DFT results

According to MACE-MPA-0 (machine-learned potential), InSnI3 (11-20) [R-3] (8.0 Å slab) has a surface energy γ of 0.08 J/m².